Simulation summary

With RPBE//rev-vdW-DF2, we obtain for the reaction CH3OH* → CH3* + OH* on Ir(211) an activation energy (E_a) relative to the adsorbed reactant state of 1.60 eV and a transition-state level on the energy profile, with the gas-phase reactant as zero of 1.33 eV.

With RPBE//rev-vdW-DF2, we obtain for the reaction SiFN(CH3)2* → N(CH3)2* + SiF* on Si-terminated tetragonal WSi2(112) (remark: the surface itself rearranges) an activation energy (E_a) relative to the adsorbed reactant state of 0.03 eV.

Calculations on SiI(CH3)3* → Si(CH3)3* + I* on Cu(111) with RPBE//rev-vdW-DF2 (remark: the reactant is unbound in this method, so this means little) yield an activation energy (E_a) relative to the adsorbed reactant state of 1.00 eV.

With RPBE//rev-vdW-DF2, we obtain for the surface reaction SiBr2N(CH3)2(ad) → N(CH3)2(ad) + SiBr2(ad) on Si-terminated TiSi2(021) (C49 phase, axis order a < c < b) an activation energy (E_a) relative to the adsorbed reactant state of 0.43 eV.

With optB88-vdW//rev-vdW-DF2, we obtain for CH3C(CH2)NH2* → CH2C(CH2)NH2* + H* on the Al-terminated θ-CuAl2(001) surface (remark: the same calculation in rev-vdW-DF2 missed its lab check) an activation energy (E_a) relative to the adsorbed reactant state of 1.54 eV and a transition-state level on the energy profile, with the gas-phase reactant as zero of -0.35 eV.

With RPBE//rev-vdW-DF2, we obtain for the reaction Ni(cyclo[CCHCHCHCH])(Cp)* → Ni(Cp)* + cyclo[CCHCHCHCH]* on Ni/Si-terminated NiSi(111) (remark: the saddle has no imaginary mode on a rigid slab; the top lies below the separated reactants or products) an activation energy (E_a) relative to the adsorbed reactant state of -0.01 eV.

Calculations on the reaction CH2CH* → C2H2* + H* on Ru/Si-terminated CsCl-type RuSi(110) with RPBE//rev-vdW-DF2 yield an activation energy (E_a) relative to the adsorbed reactant state of 0.85 eV.

Calculations on N2H4* dissociation to 2 NH2* on Mo(110) pre-covered with 3.6 Br atoms/nm² (cell cross-section 1.12 nm^2) with r2SCAN+rVV10//rev-vdW-DF2 (remark: the same calculation in rev-vdW-DF2 missed its lab check on clean surfaces' barriers) yield an activation energy (E_a) relative to the adsorbed reactant state of 0.39 eV, a reverse reaction barrier with respect to separately adsorbed products of 3.08 eV and a change in apparent activation energy relative to the clean surface, both measured from the gas phase of 0.01 eV.

Calculations on the reaction CH2NH* → CHNH* + H* on Ru(0001) with RPBE//rev-vdW-DF2 yield an activation energy (E_a) relative to the adsorbed reactant state of 0.19 eV and a transition-state level on the energy profile, with the gas-phase reactant as zero of -0.86 eV.

Calculations on CH3NH* → CH3N* + H* on the Mo/N-terminated β-Mo2N(001) surface with optB88-vdW//rev-vdW-DF2 (remark: the same calculation in rev-vdW-DF2 missed its lab check) yield an activation energy (E_a) relative to the adsorbed reactant state of 1.17 eV.

Calculations on Ta(NH)I2* dissociation to Ta(NH)I* + I* over ε-TaN(10-11) with N termination with rev-vdW-DF2 (remark: this method missed its lab check) yield an activation energy (E_a) relative to the adsorbed reactant state of 0.23 eV.

Calculations on the reaction ZrCl3* → ZrCl2* + Cl* on Si-terminated ZrSi2(021) (axes c < a < b) with rev-vdW-DF2 (remark: this method missed its lab check) yield an activation energy (E_a) relative to the adsorbed reactant state of 0.90 eV.

With optB88-vdW//rev-vdW-DF2, we obtain for the elementary step CH2CHCH2* → CH2CHCH* + H* at the Co/Si-terminated (100) surface of CoSi (remark: the same calculation in rev-vdW-DF2 missed its lab check; the barrier may be too low, as DFT didn't follow the whole path) an activation energy (E_a) relative to the adsorbed reactant state of 1.29 eV.

With r2SCAN+rVV10//rev-vdW-DF2, we obtain for the decomposition of the TaBr adsorbate to Ta and Br adatoms on silicon-terminated TaSi2(10-12) (remark: the same calculation in rev-vdW-DF2 missed its lab check) an activation energy (E_a) relative to the adsorbed reactant state of 1.53 eV.

With r2SCAN+rVV10//rev-vdW-DF2, we obtain for CH3C(CH)CH2(ads) → CH3C(CH)CH(ads) + H(ads) on hexagonal MoSi2(10-11) (Si termination) (remark: the same calculation in rev-vdW-DF2 missed its lab check) an activation energy (E_a) relative to the adsorbed reactant state of 0.66 eV.

Calculations on the reaction COH* → CO* + H* on Si-terminated NbSi2(10-12) with optB88-vdW//rev-vdW-DF2 (remark: the same calculation in rev-vdW-DF2 missed its lab check) yield an activation energy (E_a) relative to the adsorbed reactant state of 0.46 eV.

Calculations on the reaction H2* → 2 H* on Hf/N-terminated HfN(100) with rev-vdW-DF2 (remark: this method missed its lab check; the program warned about an electronic state) yield an activation energy (E_a) relative to the adsorbed reactant state of 0.58 eV and a transition-state level on the energy profile, with the gas-phase reactant as zero of 0.42 eV.

Calculations on the elementary step CH2CC* → CHCC* + H* at the Al/Sc-terminated (111) surface of Al3Sc with RPBE//rev-vdW-DF2 yield an activation energy (E_a) relative to the adsorbed reactant state of 0.61 eV.

With r2SCAN+rVV10//rev-vdW-DF2, we obtain for the reaction Al(Me-amd)Cl* → Al(Me-amd)* + Cl* on Al/Rh-terminated RhAl(110) (Me-amd: N,N'-dimethylacetamidinate) (remark: the same calculation in rev-vdW-DF2 missed its lab check) an activation energy (E_a) relative to the adsorbed reactant state of 0.30 eV.

Calculations on the reaction Co(CH3CH(CH2)NC(CH3)NCH(CH3)CH3)(iPr-amd)* → Co(iPr-amd)* + CH3CH(CH2)NC(CH3)NCH(CH3)CH3* on Al/Co-terminated CoAl(110) (iPr-amd: N,N'-diisopropylacetamidinate) with rev-vdW-DF2 (remark: this method missed its lab check; the program warned about an electronic state) yield an activation energy (E_a) relative to the adsorbed reactant state of 0.93 eV.

With optB88-vdW//rev-vdW-DF2, we obtain for the reaction AlBrI* → AlI* + Br* on Al-terminated Al3Ti(110) (remark: the same calculation in rev-vdW-DF2 missed its lab check; the top lies below the separated reactants or products) an activation energy (E_a) relative to the adsorbed reactant state of 0.33 eV.

With rev-vdW-DF2, we obtain for the breakup of surface-bound CHC into adsorbed CH and a C adatom on the Si-terminated (011) face of PtSi (unit cell edges b < a < c) (remark: this method missed its lab check; the surface itself rearranges; only an estimate, as no saddle converged) an activation energy (E_a) relative to the adsorbed reactant state of 2.66 eV.

Calculations on CF4* → CF3* + F* on Rh(111) with RPBE//rev-vdW-DF2 yield an activation energy (E_a) relative to the adsorbed reactant state of 2.18 eV and a transition-state level on the energy profile, with the gas-phase reactant as zero of 2.26 eV.

With r2SCAN+rVV10//rev-vdW-DF2, we obtain for the reaction Ni(Me-amd)* → Ni(CH3NC(CH3)NCH2)* + H* on Ni-terminated δ-Ni2Si(100) (axes b < a < c) (Me-amd: N,N'-dimethylacetamidinate) (remark: the same calculation in rev-vdW-DF2 missed its lab check; the barrier may be too low, as DFT didn't follow the whole path) an activation energy (E_a) relative to the adsorbed reactant state of 0.89 eV.